When a one-layer CuInP₂Se₆ sheet adopting the CuInP₂S₆ structure (biaxially strained by -2%, homogeneous polarization reversal with the lattice clamped) is calculated with LDA (remark: not checked against measurements), the switching barrier is 13.37 meV per 10-atom cell.